Simulation summary

| Compound | Space group | System | Theory | Remark | Electron work function [eV] |
|---|---|---|---|---|---|
| Ti₃TaRu₂ | P4/mmm | (110) surface, 4.3-Å-thick slab | r2SCAN+SOC | - | 4.21 |
| Rh₅Ge₃ | Pbam | (100) surface, 10.8-Å-thick slab | DFT-PBEsol | - | 4.57 |
| Sc₂RuNi | P4/mmm | (110) surface, 6.7-Å-thick slab | DFT (LDA) | - | 3.81 |
| BaPdSbO₆ | P312 | (112̄0) surface, 7.9-Å-thick slab | BLYP | - | 6.37 |
| Y₃AgAl₃Ge₂ | P6̄2m | (101̄0) surface, 18.1-Å-thick slab | BEEF-vdW | - | 3.13 |
| Hf6Sb2As | - | (10-10) film, about 13 Å thick (on the ordered crystal's own axes), with Ti for the outermost Hf | DFT-r2SCAN | doubtful | 3.79 |
| HfWN | P3m1 | (112̄0) surface, 4.7-Å-thick slab | DFT-r2SCAN | - | 3.07 |
| PdNi2 | P-3m1 | (10-10) surface, 9.0 Å film | DFT-r2SCAN | - | 4.65 |
| Ag₄Cu | Cmcm | (001) surface, 4.0-Å-thick slab | DFT-HSE06 | - | 4.32 |
| MoMnAs | F4̄3m | (110) surface, 9.9-Å-thick slab | r2SCAN+rVV10 | doubtful | 4.42 |
| Hf6ZnSn2 | P-62m | (10-10) surface, 19.8 Å film | optB86b-vdW | - | 4.20 |
| BaSr | - | (101̄0) thin film, thickness of about 11 Å, with substitution of the outermost Ba by Ca | HSEsol | - | 2.65 |
| cubic SmH₂ | - | (110) surface, 9.6-Å-thick slab | DFT-r2SCAN | - | 2.05 |
| Sn₄SbAs₂ | I4̄2m | (101) surface, 15.7-Å-thick slab | DFT-r2SCAN | - | 4.36 |
| CoNi₂Al₄ | C2/m | (100) surface, 8.8-Å-thick slab | WC | doubtful: the k-mesh, or the interpolation on it, may be too coarse | 4.08 |
| Rh2In2Sn | - | (10-10) film, about 8 Å thick (on the ordered crystal's own axes), with Pb for the outermost In | DFT-PBEsol | - | 4.24 |